Simulation summary

DFT (LDA) gives Rb2PdTe2 (Immm) (remark: doubtful: it includes the strain energy of another functional's geometry) an E_f of -0.79 eV/atom. GFN1-xTB (tight binding) gives cubic GaAl₃As₄ (P4̄3m, No. 215) (-1.5% isotropic strain within the (001) plane) a volume per atom of 21.9 Å3/atom. DFT (PBEsol) gives rhombohedral Sc₂GeSe (R3̄m, No. 166) (keeping the Sc₂GeS lattice) a ρph(300 K) in the ab plane of 19.57 μΩ·cm, a phonon contribution to the c-axis resistivity at 300 K of 25.04 μΩ·cm, an electron-phonon coupling constant λ of 0.175 and an electron mean free path at 300 K of 14.48 nm. CHGNet 0.3.0+D3(BJ) (machine-learned potential) gives In3Ga3Sb2P4 (Cm) (+0.8% biaxial strain in the (001) plane) a lowest optical-branch frequency at the BZ center (negative for an imaginary mode) of 23.97 cm-1. r2SCAN+D3(BJ) gives tetragonal Cd₅S₃Se₂ (I4̄m2, No. 119) (remark: doubtful: it includes the strain energy of another functional's geometry) an E_f of -0.80 eV/atom. hybrid DFT (HSE06) gives Mo2Si3C5 (R3m) (-1% uniaxial strain along [0001]) a calculated bandgap of 0.00 eV. DFT (LDA) predicts that tetragonal Al₂GeS (I4̄2d, No. 122) (-1% isotropic strain within the (110) plane) has a volume per atom of 20.9 Å3/atom. hybrid DFT (HSE06) gives Mo5RuCuAl (Pmm2) an E_f of -0.03 eV/atom.